Simulation summary

CsCuSe (P63/mmc) by r2SCAN -> electron band mass 0.14 m_0
rhombohedral AlCr2YO6 (R3), R3-type order, 62% pairs of dissimilar atoms by HSEsol (remark: not the ground state) -> calculated bandgap energy 4.17 eV
monoclinic C12H12S4 (P21/c) by LDA -> electron band mass 7.47 m_0
orthorhombic Ga2ZnCu (Cmcm), -3% equibiaxial strain in (010) by r2SCAN -> maximum first-shell bond length around copper 2.665 Å, ε⊥ (normal to the (010) plane) 2.521 %
tetragonal TiNaK2OF5 (I4mm) by SCAN+rVV10 (remark: doubtful: it includes the strain energy of another functional's geometry) -> ΔHf -3.36 eV atom⁻¹
monoclinic MgBa5 (C2/m) by r2SCAN+SOC -> DOS near EF (about ±0.2 eV) 1.463 states/eV per atom
monoclinic Pt2FeCr (C2/m) by PBEsol -> net spin moment 0.64 μ_B/atom
cubic Bi4Ag3La3 (I-43d) by MACE-MPA-0 (machine-learned potential) -> atomic volume 28.3 Å3/atom
triclinic C12H12F12 (P-1) by HSE06 -> electron band mass 2.09 m_0
monoclinic SnY2GeO7 (Cm) by MACE-MPA-0 (machine-learned potential) -> ΔHf -2.67 eV atom⁻¹
orthorhombic PtV4 (Fmmm), pressurized to 12 GPa by MACE-MPA-0 (machine-learned potential) -> compression modulus 257 GPa
Co2Al3 (P-3m1), +1% biaxial strain in the (11-20) plane by r2SCAN -> DOS near EF (about ±0.2 eV) 0.772 states/eV per atom, total energy per atom referenced to zero strain 2.471 meV/atom, average in-plane stress (tensile positive) 2.946 GPa